compound & space group & system & method & remark & ionization energy [eV] \\
\hline
ZrPtSSe3 & Cm & sheet, 1 layer & rVV10 & doubtful & 5.57 \\
BaPdO3 & C2/m & (010) surface, 11.3 Å film & r2SCAN+D3(BJ) & - & 5.05 \\
Cs$_{2}$LiSb & Cmcm, no. 63 & (010) slab, slab thickness = 13.1 Å & hybrid DFT (HSE06) & - & 2.65 \\
GaAlNAs & Pmn2$_{1}$, no. 31 & (100) slab, slab thickness = 13.9 Å & DFT (PBEsol) & - & 4.84 \\